When the etch step (*Ge)3GeF + NH3(g) → (*Ge)3Ge(NH2) + HF(g) (NH3 replacing F) on Ge(111) whose top-layer Ge atoms each carry one F (1.25 nm² cell) is calculated with transition-state theory on rev-vdW-DF2//r²SCAN+rVV10 (remark: r2SCAN+rVV10 missed its lab check on barriers; the products lie above the transition state; the saddle may be that of another motion), the log10 r (r in s⁻¹ per free site) from the gas phase at 1 Torr, 250 °C is 3.7, the log10 r (r in s⁻¹ per free site) from the gas phase at 1 Torr, 600 °C is 2.9, the log10 of the rate constant (s⁻¹) from an intermediate at 25 °C is 3.7, the log10 of the rate constant (s⁻¹) from an intermediate at 250 °C is 7.6 and the log10 of the rate constant (s⁻¹) from an intermediate at 600 °C is 9.7.

When the etch step (*O)3Si(OH) + H2O(g) → (*O)2Si(OH)2 + *OH (H2O breaking the Si-O back bond, with a neighbouring group of the surface as the proton's relay) on α-quartz SiO2(10-10) with 7.6 vicinal silanols per nm² (1.31 nm² cell) is calculated with transition-state theory on HSE06-D3(BJ)//r²SCAN+rVV10 (remark: r2SCAN+rVV10 missed its lab check on barriers), the log₁₀ of the barrier-crossing rate (s⁻¹ per free site) from the gas phase at 25 °C and 1 Torr is -32.9, the log₁₀ of the barrier-crossing rate (s⁻¹ per free site) from the gas phase at 250 °C and 1 Torr is -18.3, the log₁₀ of the barrier-crossing rate (s⁻¹ per free site) from the gas phase at 600 °C and 1 Torr is -10.5, the decadic logarithm of the barrier-crossing rate constant in s⁻¹ from the adsorbed state at 25 °C is -31.8, the decadic logarithm of the barrier-crossing rate constant in s⁻¹ from the adsorbed state at 250 °C is -13.2 and the decadic logarithm of the barrier-crossing rate constant in s⁻¹ from the adsorbed state at 600 °C is -3.4.